DFT results

Within r²SCAN+rVV10, 1L CuAlP2S6 (CuInP2S6 prototype) (lowest-energy configuration from a 1 × 2 cell search at the polar-phase lattice constants, P21) (remark: not checked against measurements; only roughly relaxed, and may have returned to the polar or another known form) is found to have an energy relative to the polar phase of -84 meV per 10-atom cell, a magnitude of the electrostatic potential step across it of 0.00 V and a thickness measured from the bottom atomic plane to the top atomic plane of 3.40 Å.

Within PBEsol, 1L CuBiP2Se6 (CuInP2S6 prototype) (zero polar displacement, clamped to the polar-phase cell) (remark: not checked against measurements) is found to have an energy relative to the polar phase of 53.33 meV per 10-atom cell.